amorphous InGaZnO4 of low density (5.53 g/cm³), O atom (bonded to 3 In and 1 Zn; 3.44 Å from the defect) at an O vacancy holding one H (charge -1; as H on metal; the missing O was bonded to 1 Ga and 2 Zn; nearest metals Ga at 1.8 Å, Zn at 2.1 Å, Zn at 2.6 Å, In at 2.9 Å and Ga at 3.1 Å) by LAK on r2SCAN geometries (remark: such values missed their lab check; a learned potential made the glass; the structure isn't a minimum in HSE06; it may ionize in a larger cell; metals trap two of the electrons, and in HSE06 such forms are almost never as stable as charge +1; includes a lasting rearrangement of the glass) → ¹⁷O quadrupole coupling C_Q (eQV_zz/h) 1.75 MHz